DFT results

With HISS, we obtain for As5 Ga2 In3 in R3m a theoretical smallest direct gap of 0.678 eV.
Calculations on Ir1 Sr1 Zn2 in R3m (-3% biaxial strain parallel to (0001)) with r²SCAN (remark: without LO-TO splitting) yield a highest phonon wavenumber at q = 0 (without LO–TO splitting) of 263 cm-1.
Calculations on Li2 Na2 P2 Sr1 in R3̄m with SG4 yield a lowest optical-branch frequency at the BZ center (negative for an imaginary mode) of 107.3 cm-1.
Calculations on Cu1 Ge1 In2 Sr1 in I4mm with PBEsol yield a volume of 22 Å³/atom.